monoclinic AgCuGaF6 (C2/c) by r2SCAN meta-GGA => elastic constant (C46) -4.9 GPa
hexagonal dipotassium ditelluride (P-62m) by r²SCAN+rVV10 => bulk modulus 16 GPa
orthorhombic Cu2Ag2Au7 (Imm2) by r2SCAN meta-GGA => colour CIELAB (L*) 84, colour CIELAB (a*) 4, colour CIELAB (b*) 9, colour CIELAB (C*) 10
rhombohedral BaPdGaSn (R3m) by r2SCAN meta-GGA => colour CIELAB (L*) 72, colour CIELAB (a*) 10, colour CIELAB (b*) 9, colour CIELAB (C*) 13
Y3Ag4Sn2Si2 (Immm) by r2SCAN meta-GGA (remark: metallic, and in good metals electrons carry most of the heat) => bulk over shear modulus 2.13, longitudinal sound speed 4.58 km/s, transverse sound speed 2.46 km/s, mean sound speed 2.75 km/s, Debye temperature 295 K, minimum lattice thermal conductivity 0.69 W/(m K)
Sr2CuTeO6 (I4/m) by r2SCAN meta-GGA => shear modulus 55.0 GPa, Young's modulus 145 GPa, Poisson ratio 0.32, density 6.11 g/cm³, hydrostatic bulk modulus 129 GPa, universal anisotropy index 0.50
triclinic AmB2O4Cl (P-1) by r2SCAN meta-GGA => hole mass (at 13° from c) 19 m_e, hole mass (at 13° from the normal to the bc plane) 24 m_e
Ba2Zn3InAl4 (P-4m2) by r2SCAN meta-GGA => reflectance (450 nm) 58 %, reflectance (550 nm) 55 %, reflectance (633 nm) 57 %, reflectance (650 nm) 56 %
tetragonal AgZn2GaSe4 (I-42m) by r2SCAN meta-GGA => shear modulus 23.9 GPa, Young's modulus 63.5 GPa, Poisson ratio 0.33, density 5.45 g/cm³, hydrostatic bulk modulus 61.9 GPa, universal anisotropy index 0.78
tetragonal Sr2NiIr3Ga4 (P-4m2) by r2SCAN meta-GGA => interband ε2 (3 eV) 11, interband ε2 (5 eV) 4.9
monoclinic CuMnCl6 (C2/m) by r²SCAN+U+rVV10 => energy above hull 70 meV/atom, density 2.96 g/cm³
monoclinic Tl2PuSe3 (C2/m) by r²SCAN+rVV10 => mean Bader basin volume (Tl) 30.5 Å³, mean Bader basin volume (Pu) 20.6 Å³, mean Bader basin volume (Se) 32.4 Å³
cubic Zr6AgAu (Pm-3) by r2SCAN meta-GGA => formation energy -0.19 eV per atom
Ba2IrO3 (Immm) by r2SCAN meta-GGA => interband ε2 (0.5 eV) 0.33, interband ε2 (0.75 eV) 0.08, interband ε2 (1 eV) 0.28, interband ε2 (1.25 eV) 0.54, interband ε2 (1.5 eV) 0.67, interband ε2 (2 eV) 1.5
MgRh4Sn2 (R-3m) by r2SCAN meta-GGA => volume 16.7 Å³ per atom
rhombohedral K4RaU3O12 (R-3m) by r2SCAN meta-GGA => electrons per atom (filled shells, O 2p) 4.6, band centre from the valence band top (filled shells, O 2p) -2.03 eV